r²SCAN+rVV10 gives VReS2Se2 (#187) a magnetic moment of 0.23 Bohr magnetons per atom.

DFT (PBEsol) predicts that Co2Mn (#227) has a N(E) within ~0.2 eV of E_F of 1.103 states/eV per atom, a spin polarization near the Fermi level of -55.39 %, a modulus of rigidity (Hill average) of 71.11 GPa, a Young's modulus E in the Hill approximation of 189.0 GPa, an elastic stiffness coefficient c11 of 244.7 GPa and an elastic stiffness coefficient c12 of 154.0 GPa.